## Bi2OSBr2 (space group P-4m2)
r²SCAN+D4 results
calculated band-gap energy: 1.54 eV

## PbSiC2 (space group P3m1)
WC results
calculated direct band gap: 0.367 eV

## ZrSi2O6 (space group C222), +1.2% biaxial strain in the (001) plane
SevenNet-0 (machine-learned potential) results
V/N: 17.8 A^3/atom

## Hg4ZnTe5 (space group R3m)
PBEsol results
V/N: 33.2 A^3/atom